Simulation summary

As measured, SrMoO4 (I41/a) has a formation enthalpy of -370.3 kcal/mol (298 K). Calculations on scheelite-type SrMoO4 [I41/a] with DFT-r2SCAN yield an enthalpy of formation of -2.77 eV/atom.

Calculations on Na2LaBiS4 [I-4m2] with rev-vdW-DF2 yield an enthalpy of formation of -1.36 eV/atom.

Calculations on ThSCl2 [Pnma, No. 62] with r²SCAN+D4 yield an enthalpy of formation of -2.34 eV/atom.

Calculations on Mn4Ni3CuSb4 [P-43m] with DFT-r2SCAN yield an enthalpy of formation of -0.33 eV/atom.

Calculations on Ru2VGa [Fm-3m] with DFT-r2SCAN yield an enthalpy of formation of -0.55 eV/atom.

Calculations on CaEu2H6 [P-62m] with r²SCAN+rVV10 yield an enthalpy of formation of -0.70 eV/atom.

Calculations on Nb9Se [P4/nmm, No. 129] (treated as non-magnetic) with r²SCAN+rVV10 yield an enthalpy of formation of -0.19 eV/atom.

Calculations on MnFe2ReO6 [R3, No. 146] with r²SCAN+U yield an enthalpy of formation of -1.72 eV/atom.

Calculations on Tl3BS3 [P21/m, No. 11] with r²SCAN+rVV10 yield an enthalpy of formation of -0.51 eV/atom.

Calculations on CeIr2B [P6222, No. 180] with DFT-PBE yield an enthalpy of formation of -0.66 eV/atom.

Calculations on LiCuFe2S4 [Fmm2, No. 42] with DFT-r2SCAN yield an enthalpy of formation of -0.69 eV/atom.

With DFT-PBE, we obtain for Dy3NiAl3Si2 [P-62m, No. 189] an enthalpy of formation of -0.72 eV/atom.

With DFT-r2SCAN, we obtain for TaVMo2C4 [P-3m1, No. 164] an enthalpy of formation of -0.30 eV/atom.

With DFT-PBE, we obtain for YCuB4 [Cmmm, No. 65] an enthalpy of formation of -0.37 eV/atom.

With DFT-r2SCAN, we obtain for NaTmO2 [C2/c, No. 15] an enthalpy of formation of -3.15 eV/atom.

With r²SCAN+rVV10, we obtain for SiBS4 [P1, No. 1] an enthalpy of formation of -0.54 eV/atom.

In experiments on MgFe2O4 (Fd-3m), the formation enthalpy is -349.9 kcal/mol (298 K). With DFT-r2SCAN, we obtain for MgFe2O4 [R3m] an enthalpy of formation of -2.02 eV/atom.

Calculations on K2MnCl6 [Fm-3m] with DFT-r2SCAN yield an enthalpy of formation of -1.72 eV/atom.

With r²SCAN+rVV10, we obtain for BiC6F3 [P1, No. 1] (treated as non-magnetic) an enthalpy of formation of -1.02 eV/atom.

Calculations on TcMn2 [Cmcm, No. 63] with DFT-r2SCAN yield an enthalpy of formation of 0.00 eV/atom.

With r²SCAN+rVV10, we obtain for Rb7Br9 [Pccm, No. 49] an enthalpy of formation of -1.74 eV/atom.

In the lab, Co(IO3)2 (phase not stated) shows a formation enthalpy of -520.2 kJ/mol, or -0.5991 eV/atom (298.15 K). With DFT-r2SCAN, we obtain for Co(IO3)2 [P21, No. 4] an enthalpy of formation of -0.52 eV/atom.

With DFT-r2SCAN, we obtain for Rb2FeVF6 [I4/mmm, No. 139] an enthalpy of formation of -2.89 eV/atom.

Calculations on SiP2 [P2, No. 3] with r²SCAN+rVV10 yield an enthalpy of formation of 0.02 eV/atom.

With DFT-r2SCAN, we obtain for BeAl2S4 [Pc, No. 7] an enthalpy of formation of -1.24 eV/atom.

With DFT-r2SCAN, we obtain for K2CoMnS4 [P2/c] an enthalpy of formation of -1.01 eV/atom.

Calculations on K2BaI4 [I-42d, No. 122] with DFT-r2SCAN yield an enthalpy of formation of -1.86 eV/atom.

Calculations on Ce2Pd6Zn11 [R-3m, No. 166] with DFT-PBE yield an enthalpy of formation of -0.47 eV/atom.

Calculations on MgIn2Te4 [R-3m, No. 166] with r²SCAN+rVV10 yield an enthalpy of formation of -0.59 eV/atom.

Calculations on Li2PtS2 [Immm, No. 71] with r²SCAN+D4 yield an enthalpy of formation of -1.00 eV/atom.

When LuOCl (phase not stated) is measured, the formation enthalpy is -227 kcal/mol (298 K). With r²SCAN+rVV10, we obtain for LuOCl [P4/nmm, No. 129] an enthalpy of formation of -3.41 eV/atom.

Calculations on NaVCl3 [Pnnm] with DFT-PBE yield an enthalpy of formation of -1.40 eV/atom.